[PBE0-1/3] CaGe4O9 (C2): calculated lowest direct band-gap energy E_dir = 6.779 eV
[PET-OMAD-S (machine-learned potential)] Al2 Ga5 P3 Sb4 (R3m), -3% biaxial strain in the (0001) plane: ΔE vs. the undeformed cell = 17.83 meV atom⁻¹, average of the two in-plane principal stresses (tension taken as positive) = -3.995 GPa
[GGA-PBEsol] Ta2GeSi3 (Cm), on the lattice of W2GeSi3: resistivity ρ at 300 K = 8.5 μΩ cm [observed: unstrained TaGe0.5Si1.5 (alloy, P6222): resistivity 73 μΩ cm (298 K)]
[GGA-PBEsol] B1 Hf1 Ru3 (Pm-3m): formation energy = -0.46 eV per atom